First-principles data

According to r2SCAN+rVV10, a bilayer of GaSe-type Ga2SSe (S-Ga-Ga-Se from the bottom) on ZrS2 with its upper layer shifted 1/6 of the cell's long diagonal from AbC CaaC stacking (sites lettered bottom to top, anions in capitals, strained to a common lattice, AbC AbbA at 1/3) (remark: not checked against measurements) has an energy relative to AbC AbbA stacking of 46.86 meV per unit cell, an interlayer spacing between the facing atomic planes of 3.420 Å and an electrostatic potential step (vacuum above minus below) of 315.0 mV.